crystal & symmetry & system & theory & remark & result & experiment \\
\hline
Fe3 Mn1 & Cmmm & - & optB88-vdW & - & volume 11 Å³/atom & - \\
MgZnSe2 & R3m & (11-20) surface, 4.1 Å film & RPBE & - & electron affinity 3.2 eV & - \\
ordered Mg$_{0.2}$Cd$_{0.8}$Te & I$\bar{4}$m2 & - & MACE-MPA-0 (machine-learned potential) & - & bulk modulus 33 GPa & - \\
Hf2CSn MAX phase & P63/mmc & neutral Sn vacancy, 32-atom cell & PBEsol & - & mean outward shift of the defect site's first shell of neighbours -0.011 Å; largest shift of a host atom 0.058 Å & - \\
Al2 As1 Ga1 P2 & Imm2 & (010)-oriented surface, 11.8 Å film & PET-MAD-S 1.6 (machine-learned potential) & - & surface energy 1.0 J/m2 & - \\
Au2 Sc1 & I4/mmm & (100)-oriented surface, 5.3 Å film & PBEsol & - & density of states within about 0.2 eV of the Fermi level 0.755 states/eV per atom & - \\
Ge1 Se1 Sn2 Te2 & P3m1 & neutral Sn on the Se site, 24-atom cell, from the pure elements & r²SCAN+rVV10 & doubtful: it includes the strain energy of another functional's geometry & formation energy 1.5 eV & - \\
Al1 Sb1 & F$\bar{4}$3m & (110)-oriented surface, 13.2 Å film & PBEsol+D3 & - & electron affinity 4.0 eV & electron affinity = 3.6 eV (single crystal, (110) face, 300 K) \\
Se1 Te1 W1 & R3m & - & MACE-MPA-0+D3(BJ) (machine-learned potential) & - & volume 22 Å³/atom & - \\
Ni1 Ru3 & Cmc2$_{1}$ & (110)-oriented surface, 13.5 Å film & LDA & - & work function 4.8 eV & - \\
Mn1 Zn3 & P4/mmm & neutral Mn-site vacancy, 32-atom cell, Zn-rich & PET-OMat-S (machine-learned potential) & doubtful & formation energy 0.5 eV & - \\
ordered Al$_{0.7}$In$_{0.1}$Ga$_{0.2}$P & Pm & - & PBE & - & mean distance from In to its 4 nearest neighbours 2.524 Å; mean distance from Al to its 4 nearest neighbours 2.389 Å & - \\